Fe2Sb3 (space group R-3c, #167), ε_biax = +0.75% in the (0001) plane; PBEsol+DMFT; calculated band gap: 0.00 eV
Mn6RuPd (space group Pm-3, #200), in the V6RuPd lattice; DFT-r2SCAN (remark: doubtful); density of electronic states g(E) within roughly 0.2 eV on either side of the Fermi level: 0.867 states/eV per atom; spin polarisation near the Fermi level: -7.45 %; maximum spin magnetic moment on a single atom: 3.527 μ_B
TaNb11 (space group Immm, #71); DFT-PBEsol; density of electronic states g(E) within roughly 0.4 eV on either side of the Fermi level: 1.410 states/eV per atom
Y3RuSn3Ge2 (space group P-62m, #189), uniaxially strained by +1.5% along [1-100]; DFT-HSE06; density of electronic states g(E) within roughly 0.2 eV on either side of the Fermi level: 0.393 states/eV per atom; strain-induced change in total energy: -1.548 meV per atom; stress along the uniaxial loading direction (positive for tension): -0.878 GPa
PtSi2 (space group Pnnm); r²SCAN-L; volume: 16.2 A^3/atom
Hf2ZrNbS8 (space group P3m1), at 8 GPa; optPBE-vdW; calculated band gap: 0.00 eV
cubic double perovskite ScPb2TaO6; DFT-r2SCAN; volume: 13.5 A^3/atom
Zr3Si5C8 (space group P3m1); SevenNet-l3i5 (machine-learned potential); volume: 12.9 A^3/atom
Sr4As2ClBr (space group P-1), P2/m order; DFT-HSE06; a: 7.761 angstrom; lattice parameter b: 4.534 angstrom; unit-cell parameter c: 7.858 angstrom; density: 3.928 g/cc; average nearest-neighbor distance ⟨dNN⟩: 3.123 angstrom
Mg2BO3F (space group R-3c, #167); DFT-r2SCAN; C33: 86.08 GPa; C44: 5.69 GPa; Voigt-Reuss-Hill Poisson ratio ν_VRH: 0.388
C3I3N3 (space group R-3c); DFT (LDA) (remark: doubtful); directionally averaged hole effective mass (harmonic mean): 1.436 mₑ
WMn2Ge (space group P4/mmm, #123), ε_biax = +0.75% in the (001) plane; DFT-HSE06; density of electronic states g(E) within roughly 0.2 eV on either side of the Fermi level: 0.146 states/eV per atom
PbTiAs2O8 (space group C2/m, #12), (010) biaxial strain, ε∥ = +4.5%, ε⊥ = 0; MGGAC (remark: doubtful); directionally averaged hole effective mass (harmonic mean): 2.548 mₑ
NbNi7 (space group Fm-3m, #225); SevenNet-0 (machine-learned potential); modulus of rigidity (Hill average): 64.53 GPa; VRH-averaged elastic modulus E: 176.0 GPa; C11: 260.1 GPa; C12: 191.7 GPa; C44: 98.56 GPa; Voigt-Reuss-Hill Poisson ratio ν_VRH: 0.363
Ta5Cd2C3 (space group R-3m, #166); DFT-r2SCAN; formation energy from the elements: -0.46 eV/atom
InGa3AsSb3 (space group P3m1, #156), in the InGa3PSb3 lattice; rSCAN; density of electronic states g(E) within roughly 0.2 eV on either side of the Fermi level: 0.050 states/eV per atom
InGa2B2Bi5 (space group R3m, #160); rVV10; density of electronic states g(E) within roughly 0.2 eV on either side of the Fermi level: 0.192 states/eV per atom
vanadium(IV) oxide (space group C2/m, #12); MS0; density of electronic states g(E) within roughly 0.2 eV on either side of the Fermi level: 0.238 states/eV per atom; spin polarisation near the Fermi level: 100 %; maximum spin magnetic moment on a single atom: 1.386 μ_B
USbS (space group P4/nmm, #129); rVV10+SOC; calculated band gap: 0.00 eV
FeMg6Ge2 (space group P-62m), -3% biaxial strain in the (11-20) plane; PBEsol+DMFT; largest long-lived d-shell local moment in the paramagnetic state: 1.591 μ_B; largest instantaneous d-shell moment m_inst: 2.092 μ_B; mass enhancement factor: 3.882
TaMo4Se10 (space group P1, #1); r²SCAN+D3(BJ); formation energy from the elements: -0.78 eV/atom
Sr2Ni6Sn (space group C2/m); MGGAC; density of electronic states g(E) within roughly 0.2 eV on either side of the Fermi level: 0.801 states/eV per atom
NiPtBi3 (space group P2_1/m, #11), uniaxially strained by -0.75% along [001]; DFT-HSE06; volume: 23.2 A^3/atom
Mg3Ru2In2 (space group R-3m, #166); DFT-HSE06; volume: 17.9 A^3/atom